Li at the Al position adjacent to Ga at the Al position in 2H-aluminium nitride (charge 0, spin 1, about Cs symmetry, nucleus: N with 2 Al at 1.89 Å, 1 Ga at 1.93 Å and 1 Li at 2.27 Å, 3.46 Å from the atom with the most spin) was studied in DFT-HSE06, where its net p spin on the atom (in its PAW sphere) equals 0.483 electrons.

Within RPBE on rescaled r2SCAN geometries, interstitial C paired with Ni substituting for Mo in molybdenum in Im-3m (separated by 1.83 Å, 4 host atoms adjacent to both, 5 Mo around C, 108-site supercell) (remark: not checked against measurements; the interaction reaches far, so further shells and periodic images may matter) is found to have a binding energy (positive if they attract) of 0.972 eV.

gas-phase abstraction from SiH(CH$_3$)$_3$ by atomic bromine to form Si(CH$_3$)$_3$ and HBr was studied in collision-limit rate theory on PBE0-D3(BJ)//ωB97X-D3(BJ) (remark: no saddle was found, and the real rate may be far lower), where its log10 of an upper bound on the rate constant in cm³ molecule⁻¹ s⁻¹ (100 °C, high-pressure limit) equals -10.4, its log10 of an upper bound on the rate constant in cm³ molecule⁻¹ s⁻¹ (200 °C, high-pressure limit) equals -9.9, its log10 of an upper bound on the rate constant in cm³ molecule⁻¹ s⁻¹ (300 °C, high-pressure limit) equals -9.7 and its log10 of an upper bound on the rate constant in cm³ molecule⁻¹ s⁻¹ (400 °C, high-pressure limit) equals -9.5.

The reaction F* + SiMe3* → SiMe3F (ligand's removal by a reducing agent's fragment; following SiMe3F → SiMe3* + F*; the grafted Si is bonded to three Co of the surface) on bare Co(0001) (0.84 nm² cell) was studied in rev-vdW-DF2//r2SCAN+rVV10 (remark: not checked against measurements; its electronic state is in doubt), where its reaction energy (to the adsorbed products, before desorption) equals -0.39 eV and its desorption energy of the gaseous product equals 0.38 eV.

Si on Sn's site in rutile SnO2 in P42/mnm (charge 0, D2h symmetry) was studied in HSE06 at r2SCAN's lattice, where its mean distance from Si to 6 O neighbours (for the defect's Si) equals 1.860 Å.

Within RPBE//r2SCAN+rVV10, the etch step (*O)3Si(NH2) + HF(g) → (*O)3SiF + NH3(g) (HF replacing NH2, with a neighbouring group of the surface as the proton's relay) on α-cristobalite SiO$_2$(101) with 4.9 × 10¹⁴ NH$_2$ cm⁻² (simulation box with 1.63 nm² in-plane area) (remark: r2SCAN+rVV10 missed its lab check on barriers; the surface is metastable, as it has a lower form) is found to have an activation barrier (from the adsorbed state) of 1.45 eV, a transition-state energy (relative to the separated reactants) of 1.02 eV and a reverse barrier (from the adsorbed products) of 1.92 eV.

vacancy-compensated Mg-doped Pca2₁ Hf$_{0.5}$Zr$_{0.5}$O$_2$, Mg on 6.25% of cation sites and vacancies on 3.12% of O sites ((111)-oriented film at 0% biaxial strain, single Hf$_{15}$Zr$_{15}$Mg$_2$O$_{62}$ special quasirandom structure) was studied in DFT (LDA) (remark: not checked against measurements), where its calculated band gap (counting any defect levels) equals 3.8 eV.

The reaction NH3 → NH2* + H* (dissociative adsorption) on h-BN monolayer (simulation box cross-sectional area: 1.35 nm2) was studied in HSE06-D3(BJ)//r2SCAN+rVV10, where its calculated gap of the thin slab with its surface states (before the step) equals 6.08 eV, its highest occupied level of the slab (before the step, relative to vacuum) equals -7.01 eV, its lowest unoccupied level of the slab (before the step, relative to vacuum) equals -0.93 eV, its calculated gap of the thin slab with its surface states (at the transition state) equals 5.41 eV and its calculated gap of the thin slab with its surface states (with the products adsorbed) equals 5.11 eV.

An O atom (bonded to 1 In and 2 Ga; 3.62 Å from the defect) at an O vacancy (charge 0; the missing O was bonded to 1 In, 1 Ga and 1 Zn; nearest metals Ga at 1.7 Å, Zn at 1.7 Å, In at 2.9 Å, Ga at 3.1 Å and Ga at 3.2 Å) in amorphous In-Ga-Zn oxide (In:Ga:Zn = 1:2:1) was studied in HSE06 on r2SCAN geometries (remark: such values missed their lab check; a learned potential made the glass; includes a lasting rearrangement of the glass), where its quadrupole coupling C_Q of ¹⁷O equals 5.23 MHz.

defect complex of Fe_In and H near the interface of amorphous HfO$_2$ on amorphous In$_2$O$_3$ (3.0 Å deep in a-In$_2$O$_3$, measured from interface 1) was studied in DFT-r2SCAN (remark: one site in one model; a metastable level in HSE06; the glass itself may hold the carrier; includes a wider rearrangement of the stack; involves a charge at which the stack's own anions bond to each other; not checked against measurements), where its transition level above valence band of amorphous In2O3 (+3/+2) equals 0.11 eV.

Within DFT-r2SCAN, B on Ge's site next to interstitial O in diamond-cubic Ge in Fd-3m (at the measured lattice, charge -1, C1 but nearly Cs symmetry, atom: the defect's O, with 1 B and 1 Ge as neighbours) is found to have a single-atom (Einstein) wavenumber (stiffest axis, with all other atoms held) of 899 cm-1, a single-atom (Einstein) wavenumber (middle axis, with all other atoms held) of 296 cm-1 and a single-atom (Einstein) wavenumber (softest axis, with all other atoms held) of 143 cm-1.

Within optB86b-vdW on r2SCAN geometries, a La interstitial defect in Ta$_5$N$_6$ in P6$_3$/mcm (remark: not checked against measurements) is found to have a solution energy (against bulk La) of 2.05 eV.

An O atom (bonded to 1 Ga and 3 Zn; 3.91 Å from the defect) at interstitial H (charge +1; as a hydroxyl; nearest metals Zn at 2.3 Å, Ga at 2.4 Å, Zn at 2.5 Å, Ga at 2.6 Å and Zn at 3.1 Å) in amorphous 1:1:4 indium-gallium-zinc oxide was studied in DFT-r2SCAN (remark: such values missed their lab check; a learned potential made the glass; includes a lasting rearrangement of the glass), where its quadrupole coupling C_Q of ¹⁷O equals 2.86 MHz and its field-gradient asymmetry η equals 0.24.

Within DFT-PBEsol, diffusion of the pair of substitutional W and a vacancy on Ni sites along the (011) twin boundary in MnP-type NiSi (remark: not checked against measurements) is found to have a migration barrier (along [100]) of 2.39 eV, a migration barrier (along [01-1]) of 2.39 eV, a migration barrier in the easiest direction minus the bulk's of 0.36 eV and a migration barrier in the easiest direction minus the bulk's, plus the segregation energy of -0.16 eV.

the splitting of surface-bound SiH$_2$Cl$_2$ into adsorbed SiHCl$_2$ and one hydrogen adatom on the silicon-terminated (112) face of tetragonal WSi$_2$ precovered with 6.4 bromine atoms per square nanometer (slab area 1.24 × 10⁻¹⁴ cm² per cell) was studied in rev-vdW-DF2 (remark: this method missed its lab check on clean surfaces' barriers; the layer has a lower arrangement that the search missed; the barrier may be too high, as the path starts above the reactants' lowest state; the surface itself rearranges; the layer rearranges into a higher form than its reference, and a lower one may exist), where its energy of the transition state relative to the gas-phase reactant equals 1.34 eV.

A missing Ga atom adjacent to Mg at the Ga position in wurtzite gallium mononitride in P6$_3$mc (net spin moment: 2 μB for charge -2, 1 μB for charge -3) was studied in DD-r2SCAN (remark: the pair isn't bound at some charges; such values missed their lab check), where its relaxation energy (charge -2, from the geometry of charge -3) equals 0.61 eV, its Huang Rhys factor (charge -2, from the geometry of charge -3) equals 14, its effective phonon energy (charge -2, along the -2/-3 configuration coordinate) equals 36 meV, its relaxation energy (charge -3, from the geometry of charge -2) equals 0.67 eV, its Huang Rhys factor (charge -3, from the geometry of charge -2) equals 15 and its effective phonon energy (charge -3, along the -2/-3 configuration coordinate) equals 39 meV.

Within DFT-r2SCAN, one impact of a neutral 25 eV H atom on bare Si(100), with buckled dimers (p(2×2)) (incident along the normal, on a line that passes 1.79 Å from Si at the top and 0.84 Å from Si 1.4 Å below the top, slab at 0 K, at the moment of the greatest force on the projectile) (remark: not checked against measurements; the pseudopotentials make the closest collision's repulsion too low; one trajectory, not a mean) is found to have a potential energy (relative to the slab at rest and the projectile far away) of 20.61 eV.

A Ga atom (neighbours O at 1.83, 1.88, 1.89 and 1.91 Å; nearest metal Ga at 3.00 Å; 2.52 Å from the defect) at an O vacancy (charge +2; the missing O was bonded to 3 Ga; nearest metals Ga at 2.2 Å, Ga at 2.5 Å, Ga at 2.6 Å, Ga at 3.1 Å and Zn at 3.1 Å) in a-Ga-Zn-O (cation ratio Ga:Zn = 5:1) was studied in DFT-r2SCAN (remark: such values missed their lab check; a learned potential made the glass), where its quadrupole coupling C_Q of ⁷¹Ga equals 58.9 MHz and its field-gradient asymmetry η equals 0.13.

the reaction Ru(CH3)Cp(CO)2* → Ru(CH2)Cp(CO)2* + H* on Ru(0001) precovered with 7.5 NH per nm² (slab area 1.59 × 10⁻¹⁴ cm² per cell) was studied in harmonic transition-state theory on optB88-vdW//rev-vdW-DF2 (remark: the same calculation in rev-vdW-DF2 missed its lab check on clean surfaces' barriers; the layer has a lower arrangement that the search missed; may be too fast, as any rise to the separated fragments isn't counted), where its log10 of the forward rate constant in s⁻¹ (200 °C) equals 1.7, its log10 of the forward rate constant in s⁻¹ (300 °C) equals 3.6, its log10 of the forward rate constant in s⁻¹ (400 °C) equals 4.9 and its log10 of the reaction probability per collision from the gas (300 °C, if the layer doesn't block it) equals 0.0.

Within r2SCAN on r2SCAN+rVV10 geometries, a vacuum-separated Hf$_{0.5}$Zr$_{0.5}$O$_2$ (011) slab containing 8 cation planes and constructed from the non-centrosymmetric orthorhombic structure (space group Pca2_1) (polar axis c, Hf and Zr in alternate planes, with 1 × (O added as a peroxide) on each face per 37 Å² cell, faces named by its polarization as cut) (remark: not checked against measurements) is found to have an energy of the crystal that it was cut from relative to the bulk monoclinic (P21/c) phase of 54.6 meV per cation.

Within DFT-HSE06, Ga at the Si position adjacent to Cl at the C position in 4H-carborundum in P6$_3$mc (lowest formation energy configuration for each q) (remark: not checked against measurements) is found to have a change in formation energy at a hydrostatic volume change of -1.5% (charge +2, Fermi level at the valence band top) of 295 meV, a change in formation energy at a hydrostatic volume change of +1.5% (charge +2, Fermi level at the valence band top) of -291 meV, a change in formation energy at -2% biaxial strain in the (001) plane (charge +2, Fermi level at the valence band top) of 874 meV, a change in formation energy at +2% biaxial strain in the (001) plane (charge +2, Fermi level at the valence band top) of -524 meV, a change in formation energy at -1% strain under uniaxial stress along [100] in the most favourable orientation (charge +2, Fermi level at the valence band top) of 264 meV and a change in formation energy at +1% strain under uniaxial stress along [100] in the most favourable orientation (charge +2, Fermi level at the valence band top) of -90 meV.

Within r2SCAN+rVV10, H$_2$ on clean Al(111) (molecular adsorption, coverage 0.91 nm⁻²) (remark: this method missed its lab check) is found to have an adsorption energy (negative if bound) of -0.03 eV.

Within ωB97M-V/SMD//B3LYP-D4 with 12 explicit outer waters, the aqueous-phase deprotonation step [Al(C$_{10}$H$_{13}$N$_2$O$_8$)(H$_2$O)] → [Al(C$_{10}$H$_{12}$N$_2$O$_8$)]⁻ + H$_2$O + H⁺ (ligand, in any protonation state: ethylenediaminetetraacetate) (remark: this method missed its lab check; the method's mean absolute error on like measurements is 1.6 log units) is found to have a pKa at 25 °C of 1.2 and a standard Gibbs energy of reaction at 25 °C of 6.7 kJ/mol.

Within r2SCAN+rVV10, single Cd atom on suspended single-layer 1T-ZrS$_2$ with one V_S in the top face (relaxed adsorption configuration, approached from below) (remark: this method missed its lab check) is found to have a height above the sheet's mid-plane of -4.19 Å.

A H interstitial defect adjacent to Y at the Hf position in baddeleyite-type hafnium(IV) oxide (charge -1, spin 1/2, about C1 symmetry, nucleus: Y with 7 O at 2.15 to 2.35 Å and 1 H at 2.73 Å, part of the defect, 4.23 Å from the atom with the most spin) was studied in PBEsol on HSE06 geometries (remark: this charge is never the stable one), where its net spin on the atom (in its Voronoi cell) equals 0.000 electrons.

an extra Ni atom in amorphous ZrO2 (charge 0, mean over cells) was studied in PBEsol on r2SCAN geometries (remark: not checked against measurements; a learned potential made the glass), where its barrier to migrate 10 Å from its lowest site equals 1.59 eV.

An O atom (in C8H20N2OTa; bonded to H and Ta) of the adsorbed product of the step O-Ta(NtBu)(NEt2)2* + H2O → O-Ta(NtBu)(NEt2)(OH)* + HNEt2 (earlier: Ta(NtBu)(NEt2)3 binds at O-H and loses NEt2 as HNEt2) on am-Ta$_2$O$_5$ with a surface OH concentration of 4.7 per nm² (at a coverage of 0.79/nm²) was studied in r2SCAN+rVV10 (remark: one small patch, and a learned potential made the glass; the surface is metastable, as it has a lower form; the product may have lower forms), where its bond length O-H equals 0.96 Å, its bond length O-Ta equals 1.91 Å and its height above the adsorbate-free surface's top heavy atom equals 2.6 Å.

gas-phase Al(CH$_3$CH(CH$_3$)O)(CH$_3$)(OH) + H$_2$O → Al(CH$_3$CH(CH$_3$)O)(OH)$_2$ + CH$_4$ was studied in PW6B95-D3(BJ)//ωB97X-D3(BJ) (remark: the same calculation in ωB97M-V missed its lab check on activation energies), where its activation enthalpy at 298 K (from separated reactants, singlet path) equals -2.9 kJ/mol.

An Al self-interstitial in alpha-aluminum(III) oxide in R-3c (net magnetization 0 μB (q = -1), 1 μB (q = -2), metastable geometry for q = -1) was studied in r2SCAN + one-dimensional multiphonon theory with HSE06 coupling (remark: a lower electronic state was found; from an extrapolated curve; other routes probably dominate; such values missed their lab check badly, and real capture can be far faster), where its direct multiphonon capture cross-section at 300 K (electron capture at charge -1) equals 1.4e-24 cm².

a near-interface Si vacancy in Al$_2$O$_3$/Si(001) (Si side of interface 1 (upper Si(001) face adjoining Al$_2$O$_3$), depth 4.6 Å, site with 4 Si neighbors) was studied in HISS (remark: one site in one model; a nearby site is lower; a lower state of another sort isn't counted; includes a wider rearrangement of the stack; not converged with the cell's size; the same calculation in HSE06 missed its lab check), where its transition level above valence band of Si (+1/0) equals 0.12 eV.

SiH$_4$(ads) → SiH$_3$(ads) + H(ads) on NiSi$_2$(111) (Si termination, Ni precoverage 15.6 nm⁻²) (slab area 1.15 × 10⁻¹⁴ cm² per cell) was studied in optB88-vdW//rev-vdW-DF2 (remark: not checked against measurements), where its reaction energy (each species adsorbed separately) equals -0.13 eV.

Within rev-vdW-DF2 on r2SCAN+rVV10 geometries, the reaction Y-O + NH3 → Y-NH2 + H-O of one molecule with one Y-O bond in non-crystalline Y$_2$Si$_2$O$_7$ (d(Y–O) = 2.26 Å, site selected for a low-lying TS and product, Y attacked (8 O neighbours), O leaving (1 Si + 2 Y, at 98° and 141° to the bond)) (remark: not checked against measurements; a learned potential made the glass; other bonds change too; the search is unsure in glasses with a metal) is found to have an energy of the molecule beside the bond before it reacts (relative to the free gas and the empty glass) of -0.60 eV.